Computed values

We ran TM on ZrTiPd in Cmcm and found that its density of states within about 0.4 eV of the Fermi energy is 0.767 states/eV per atom and its alloy formation enthalpy from the I4/mmm parent compounds Zr₂Pd and Ti₂Pd is 38.39 meV per atom.
We ran r²SCAN on Ta₂FeMo₂Ni in C2/m, monoclinic and found that its density of states within about 0.4 eV of the Fermi energy is 0.948 states/eV per atom, its highest Γ-point phonon frequency of the simulation cell is 336.4 cm-1 and its alloy formation enthalpy from the R-3m parent compounds Ta₂Fe₃Ni and Ta₂Mo₃Ni is 62.12 meV per atom.
We ran r²SCAN+SOC on Zr2Ti3MoC6 in P4/mmm and found that its density of states within about 0.4 eV of the Fermi energy is 0.315 states/eV per atom.
We ran vdW-DF-cx on Hf₃ZrTi₂Au₃Cu₃ in Cmm2, orthorhombic and found that its density of states within about 0.4 eV of the Fermi energy is 0.558 states/eV per atom.
When Pd₄PtAg₄ in I4/mmm, tetragonal is calculated with SG4, the density of states within about 0.4 eV of the Fermi energy is 0.690 states/eV per atom and the alloy formation enthalpy from the I4/mmm parent compounds Pd₅Ag₄ and Pt₅Ag₄ is -8.041 meV per atom.
When IrRuO₄ in Cmmm, orthorhombic (1 + 1 superlattice) is calculated with HISS, the density of states within about 0.4 eV of the Fermi energy is 0.277 states/eV per atom.
We ran HSE06 on Sc9Hf2Zr in Immm and found that its density of states within about 0.4 eV of the Fermi energy is 1.246 states/eV per atom.
When SrNiIn3 in Fmm2 is calculated with HSE06 (remark: doubtful), the density of states within about 0.4 eV of the Fermi energy is 0.411 states/eV per atom.
When Mn₃FeB₄ in Pm, monoclinic is calculated with HSE06, the density of states within about 0.4 eV of the Fermi energy is 0.250 states/eV per atom, the near-EF spin polarization is -14.44 % and the largest local spin magnetic moment μ_spin is 3.268 μB.
We ran PBEsol on trigonal BaSi₂ and found that its density of states within about 0.4 eV of the Fermi energy is 0.369 states/eV per atom.
We ran HSE06 on HfZr₂Rh₆Ga₃ in Immm, orthorhombic (at 7.5 GPa) and found that its density of states within about 0.4 eV of the Fermi energy is 0.218 states/eV per atom.
When Mo₂Si in I4/mcm, tetragonal is calculated with r²SCAN, the density of states within about 0.4 eV of the Fermi energy is 0.697 states/eV per atom.